DFT results

Compound  Space group  Method  Bulk modulus K [GPa]
HfO8TiV2  Immm, No. 71  PET-OMat-S (machine-learned potential)  213